compound  symmetry  theory  computed band gap [eV]
ordered InAl0.5Ga0.5O3  Cm, monoclinic  mBJ  4.18